Calculations on (111) cleavage through a layer of substitutional Nb on Cu sites in copper in Fm3̄m, No. 225 (1 Nb per 4 primitive in-plane unit cells (planar density 4.52 × 10¹⁴ cm⁻²), electrically neutral cell, fracture plane between layers initially 2.06 Å apart) with r²SCAN+rVV10 on r²SCAN geometries (remark: not checked against measurements) yield a change in rigid work of separation per Nb atom relative to the pure crystal of -0.04 eV, a rigid-block cohesive strength estimated at the separation of maximum traction in r2SCAN of 23.8 GPa and a relative change in maximum cleavage stress with respect to the pristine crystal, estimated at the separation where the r²SCAN traction peaks of -1.0 %.